First-principles data

crystal	symmetry	case	theory	remark	result	lab value
(111) bcc elemental tantalum surface	-	film thickness 7.6 Å	r²SCAN	-	electron work function 3.79 eV	work function 4 eV (bcc, single crystal, (111) face, thermionic emission)
SnSi3	P3m1, No. 156	neutral V_Si center (next to 4 Si), in the silicon-rich limit, using a cell of 36 atoms	MACE-MPA-0 (machine-learned potential)	-	E_f 0.76 eV	-
lanthanum yttriate (LaYO3)	R32, No. 155	-	GGA-PBEsol	-	cell volume per atom 15.7 A^3/atom	-
(001) rock-salt tin monocarbide surface	-	film thickness 7.1 Å	GGA-PBEsol	doubtful	DOS near EF (about ±0.2 eV) 0.471 states/eV per atom	-
LiTa2S4	-	2D slab	GGA-PBEsol	-	lattice parameter along the a axis 3.319 Å; thickness excluding van der Waals radii 9.536 Å	-
(001) orthorhombic Ti3Sn surface	-	film thickness 7.0 Å	GGA-PBEsol	-	mean distance to the closest neighbouring atom 2.782 Å; separation of the film's two opposite outermost atomic planes 5.186 Å; smallest interatomic separation 2.718 Å	-
(11-20) Pb2SSe surface	R-3m, No. 166	film thickness 4.3 Å	GGA-PBEsol	-	E_vac − E_CBM 3.21 eV	-
Ga2SeS	P6_3mc, No. 186	2D slab, 4-layer	r²SCAN+rVV10	doubtful	VBM depth below vacuum 5.30 eV	-
alpha-Ga2O3	R-3c	(10-11) surface, 4.1 Å film	GGA-PBEsol	-	E_vac − E_CBM 4.78 eV	Ga2O3 (β): electron affinity 4 eV (bulk)
AlInGa2As4	P-42m, No. 111	-	GGA-PBEsol	-	cell volume per atom 24.0 A^3/atom	-
(001) SrSnP surface	P4/nmm, No. 129	film thickness 8.9 Å	MACE-MPA-0 (machine-learned potential)	-	surface energy σ 0.72 J m⁻²	-
ZrNbZn2	Amm2	(010) surface, 6.3 Å film	GGA-PBE	-	mean distance to the closest neighbouring atom 2.627 Å; separation of the film's two opposite outermost atomic planes 4.978 Å; smallest interatomic separation 2.476 Å	-
(110) TiMoSi4 surface	F222, No. 22	film thickness 6.0 Å	LDA	-	DOS near EF (about ±0.2 eV) 0.622 states/eV per atom	-
Fe3Al	Fm-3m	(110) surface, 4.0 Å film	r²SCAN	doubtful: it includes the strain energy of another functional's geometry	surface energy σ 2.17 J m⁻²	-
Al3GaP4	Cm	(010) surface, 7.7 Å film	PBE0@PBE	-	E_vac − E_CBM 3.35 eV	-
(10-10) TiFeS2 surface	P-3m1, No. 164	film thickness 5.8 Å	PET-OMat-S (machine-learned potential)	-	surface energy σ 0.47 J m⁻²	-
GaAlO3	R3m, No. 160	2D slab, 2-layer	PBE+D3(BJ)	doubtful	electron work function 8.37 eV	-
Zr2SSe3	Cm, No. 8	2D slab, 2-layer	LDA	-	E_vac − E_CBM 5.48 eV	-
alpha-zirconium	-	-	GGA-PBE	-	(ρλ)_c 10.60 10⁻¹⁶ Ω m²	-
Sn2Ge7Si	Cm, No. 8	neutral Li_i center, supercell of 30 atoms	GGA-PBE	-	calculated occupied-unoccupied gap 0.000 eV	-
InAl2PAs2	I-4m2	-	GGA-PBEsol	doubtful	average electronic part of the relative permittivity 10.46; polarization-averaged long-wavelength refractive index 3.235	-
Cd9TeSe8	Cm, No. 8	intermediate defect pair	r²SCAN	-	E_int of the pair (< 0 for attraction) -0.036 eV	-
MnSnSb2O8	C2/m, No. 12	-	GGA-PBE	-	formation energy -1.28 eV per atom	-
AlCl3	-	neutral Al-on-Cl antisite in a sheet, 32-atom cell, Al-rich	GGA-PBEsol	-	E_f 3.32 eV	-